Task: estimate the HSE06 (partly with r2SCAN force constants) + T-matrix and Boltzmann transport result for a silver atom occupying a silicon lattice site in 4H-SiC (4H, Si(h) site, neutral charge state, 3 unpaired electrons, defect concentration 1×10²⁰ cm⁻³, directionally averaged) (remark: the same calculation in r2SCAN missed its lab check; leaves out scattering by the defect's spin or reorientation; from a small supercell, whose images affect the defect strongly).
Answer: lattice thermal conductivity at 200 K 239 W/(m K), lattice thermal conductivity at 400 K 129 W/(m K) and lattice thermal conductivity at 600 K 92.6 W/(m K)

Q: What does PBEsol (partly with r2SCAN force constants) + T-matrix and Boltzmann transport give for a silver atom occupying an indium lattice site in c-In₂O₃ (1 × 10²⁰ cm⁻³ neutral defects on C2 indium sites) (remark: the same calculation in r2SCAN missed its lab check; the change in the bonds probably reaches beyond the atoms calculated)?
A: The lattice thermal conductivity at 200 K is 20.3 W/(m K), the lattice thermal conductivity at 400 K is 8.87 W/(m K) and the lattice thermal conductivity at 600 K is 5.94 W/(m K).

Q: What does HSE06 (partly with r2SCAN force constants) + T-matrix and Boltzmann transport give for a vacancy on O's site in β-Ga2O3 [C2/m] (threefold (two tetrahedral Ga neighbors) O site, neutral, 1e20 defects/cm³, averaged over directions) (remark: the same calculation in r2SCAN missed its lab check; a lower structure may have been missed; this charge state may not be the stable one)?
A: The lattice thermal conductivity at 200 K is 23.5 W/(m K), the lattice thermal conductivity at 400 K is 10.9 W/(m K) and the lattice thermal conductivity at 600 K is 7.21 W/(m K).

Q: What does r2SCAN + T-matrix and Boltzmann transport give for C on Si's site in diamond cubic Si [Fd-3m] (neutral, 1e20 defects/cm³) (remark: this method missed its lab check)?
A: The lattice thermal conductivity at 200 K is 200 W/(m K), the lattice thermal conductivity at 400 K is 87.7 W/(m K) and the lattice thermal conductivity at 600 K is 57.1 W/(m K).